With HSE06 on r2SCAN geometries, we obtain for an O atom (of a hydroxyl; neighbours Zn at 1.99 Å (which has 5 O), In at 2.25 Å (6 O), In at 2.33 Å (5 O); H at 0.988 Å; 0.99 Å from the defect) at interstitial H (charge +1; as a hydroxyl; nearest metals Zn at 2.5 Å, In at 2.8 Å, In at 2.9 Å, In at 2.9 Å and In at 3.0 Å) in amorphous phase of In-Ga-Zn-O with 10:1:1 cation stoichiometry (remark: such values missed their lab check; a learned potential made the glass) a ¹⁷O quadrupole coupling C_Q (eQV_zz/h) of -6.02 MHz and a η_Q of 0.09.
With DFT (r2SCAN), we obtain for cubic BN (F-43m) with Ge on 3.12% of the N sites (2.7×10²¹ cm⁻³) (periodic array of neutral dopants, at the undoped r2SCAN lattice, site symmetry 3m, no spin-orbit coupling) (remark: not checked against measurements; another form is close in energy, and other methods may prefer it) a shift of the lowest majority-spin VBM-derived level upon doping of -0.462 eV, a spectral weight of the lowest component of the split valence band maximum in the majority-spin channel of 22 %, a dopant-induced shift ΔE of the second-lowest sublevel of the majority-spin valence-band edge of -0.417 eV, a spectral weight of the second-lowest VBM-derived level (majority spin) of 49 %, a doping-induced shift of the third-lowest level of the split top of the valence band, majority-spin of 1.611 eV and a spectral weight of level 3 (third-lowest in energy) of the split valence band edge, majority spin of 10 %.
With optB88-vdW//rev-vdW-DF2, we obtain for RuO(chd) adsorbed on Ru(10-15) precovered with 11.8 O per nm² (1.35 nm² cell, chd: 1,3-cyclohexadiene) (remark: the same calculation in rev-vdW-DF2 missed its lab check on clean surfaces; the layer rearranges into a higher form than its reference, and a lower one may exist; an adsorbed state may be short-lived; the search may have missed a lower arrangement of the layer; it binds differently on the clean surface) an adsorption energy relative to that on the clean surface (positive = destabilized) of 3.00 eV.
Calculations on the reaction La-O + NH3 → La-NH2 + H-O of one molecule with one La-O bond in glassy La2Hf2O7 (at a representative 2.55 Å La–O bond, with the attacked La coordinated by 8 O, and the leaving O by 1 Hf and 3 La at 90°, 102° and 103° to that bond) with rev-vdW-DF2 on r2SCAN+rVV10 geometries (remark: barely checked against measurements; a learned potential made the glass; other bonds change too; probably about 0.2 eV too low, to judge by coupled cluster on molecules; the search is unsure in glasses with a metal; the energy may include a settling of the glass; a higher saddle may lie on the way) yield a transition-state energy relative to the gas-phase molecule and pristine glass of 1.74 eV.